First-principles data

| Crystal | Space group | Theory | Result |
|---|---|---|---|
| trigonal LiPbVCl6 | P312 | r²SCAN+U | nearest neighbours (V–Cl) 2.40 Å; nearest neighbours (Li–Cl) 2.54 Å; nearest neighbours (Pb–Cl) 2.90 Å |
| Sr6Sn2N | P-3m1 | r2SCAN | energy above hull 34 meV/atom; cohesive energy 3.18 eV/atom; density 4.43 g/cm³; formation energy with spin-orbit coupling -0.729 eV/atom |
| orthorhombic Pt6Cu5B | Immm | r2SCAN | reflectance (450 nm) 58 %; reflectance (550 nm) 59 %; reflectance (633 nm) 60 %; reflectance (650 nm) 61 % |
| tetragonal Ca5Zn3 | P4/mmm | r2SCAN | interband ε2 (0.5 eV) 49; interband ε2 (0.75 eV) 33; interband ε2 (1 eV) 18; interband ε2 (1.25 eV) 13; interband ε2 (1.5 eV) 13; interband ε2 (2 eV) 4.6 |